Calculated properties

formula; symmetry; system; method; remark; result
CoPt5; P-62m; Al substituting for Pt (next to 2 Co and 10 Pt), 1 in 30; r2SCAN; doubtful; total spin magnetic moment of the cell 24 Bohr magnetons
Ni2Ir; I4/mmm; -; r2SCAN; -; DOS within ~0.4 eV of EF 1.573 states/eV per atom